| compound | space group | system | functional | RPBE E_ads(CO2, molecular) [eV] |
|---|---|---|---|---|
| AlZnPr2 | P4/mmm | (1 0 2) slab | RPBE | -1.32 |